Task: estimate the PBE result for the (11-20) facet of ordered Ga0.75Al0.25N [P3m1] (8.0 Å slab).
Answer: electron affinity 4.0 eV